Calculated properties

Co<sub>11</sub>Mo<sub>2</sub>NiTa<sub>2</sub> (space group Amm2) by GGA-PBEsol → computed band gap 0.00 eV
zinc blende NSc by B3LYP → computed band gap 4.05 eV [experiment: NSc (Fm-3m): band gap = 0.9 eV]
Al<sub>2</sub>Ir (space group P4/mmm) by RPBE → computed band gap 0.00 eV
O<sub>6</sub>Pb<sub>2</sub>SnZr (space group P4mm) by HSE06@PBE → computed band gap 3.44 eV
Bi<sub>2</sub>O<sub>8</sub>SbV (space group I-4) by HSEsol → computed band gap 3.50 eV
AlAsBN (space group P-6m2), biaxially strained by +1% in the (0001) plane, cell otherwise fixed by PBE+D3 → computed band gap 0.60 eV
anatase O<sub>2</sub>Ti by GGA-PBEsol → computed band gap 2.08 eV [experiment: band gap = 3.15 eV (anatase)]
HfN<sub>5</sub>Ti<sub>4</sub> (space group I4/m), same cell size and shape as HfZr<sub>4</sub>N<sub>5</sub> by r²SCAN → computed band gap 0.00 eV
Ba<sub>3</sub>O<sub>9</sub>Ti<sub>2</sub>Zr (space group P4mm), at p = 20 GPa by WC → computed band gap 1.96 eV
N<sub>2</sub>RuW (space group R-3m) by DFT-LDA → computed band gap 0.00 eV
HfO<sub>5</sub>W (space group Pc), +1.5% shear, axes [010] and [100] by GGA-PBE → computed band gap 0.93 eV
Ba<sub>2</sub>O<sub>6</sub>TaTi (space group P4/mmm) by DFT-LDA → computed band gap 0.00 eV